DFT results

Calculations on Na₂CaGeCl₆ (space group R3) (at 1 GPa) with PBEsol (remark: without LO-TO splitting) yield a highest zone-center phonon frequency of 248 cm⁻¹. Calculations on manganese aluminum (space group Pm-3m) (+1.6% biaxial strain in the (110) plane) with PBEsol (remark: without LO-TO splitting) yield a highest zone-center phonon frequency of 355 cm⁻¹.